{"compound": "AuPt2Zn", "space_group": "P4/mmm", "method": "PET-OMat-S (machine-learned potential)", "remark": "without LO-TO splitting", "highest-frequency Γ mode without LO–TO splitting [cm^-1]": 174}
{"compound": "CaRhZn2", "space_group": "R3m", "method": "PET-MAD-S 1.6 (machine-learned potential)", "remark": "without LO-TO splitting", "highest-frequency Γ mode without LO–TO splitting [cm^-1]": 236}
{"compound": "HfSn2", "space_group": "Cmcm", "method": "r²SCAN", "remark": "without LO-TO splitting", "highest-frequency Γ mode without LO–TO splitting [cm^-1]": 178}
{"compound": "BaSrZnP2", "space_group": "Cmc21", "method": "PET-OMat-S (machine-learned potential)", "remark": "without LO-TO splitting", "highest-frequency Γ mode without LO–TO splitting [cm^-1]": 264}
{"compound": "NiGe", "space_group": "Pmmn", "method": "GGA-PBEsol", "remark": "without LO-TO splitting", "highest-frequency Γ mode without LO–TO splitting [cm^-1]": 249}
{"compound": "NbMoSSe3", "space_group": "P3m1", "method": "GFN1-xTB (tight binding)", "remark": "doubtful: it relaxed to a cell whose proportions differ from the given one's by over 8%; without LO-TO splitting", "highest-frequency Γ mode without LO–TO splitting [cm^-1]": 350}
{"compound": "Eu2Rh4AsP3", "space_group": "Amm2", "method": "r²SCAN", "remark": "without LO-TO splitting", "highest-frequency Γ mode without LO–TO splitting [cm^-1]": 326}
{"compound": "Li2HgGeS2Te2", "space_group": "C2", "method": "MACE-MPA-0 (machine-learned potential)", "remark": "without LO-TO splitting", "highest-frequency Γ mode without LO–TO splitting [cm^-1]": 334}
{"compound": "CsGaH4", "space_group": "F-43m", "method": "PBEsol+D3(BJ)", "remark": "without LO-TO splitting", "highest-frequency Γ mode without LO–TO splitting [cm^-1]": 1786}
{"compound": "Sc2InYN4", "space_group": "P4mm", "method": "GGA-PBEsol", "remark": "without LO-TO splitting", "highest-frequency Γ mode without LO–TO splitting [cm^-1]": 607}
{"compound": "YSc3InN5", "space_group": "Imm2", "method": "GGA-PBEsol", "remark": "without LO-TO splitting", "highest-frequency Γ mode without LO–TO splitting [cm^-1]": 608}
{"compound": "Ca4PbTe5", "space_group": "I4/mmm", "method": "r²SCAN", "remark": "without LO-TO splitting", "highest-frequency Γ mode without LO–TO splitting [cm^-1]": 187}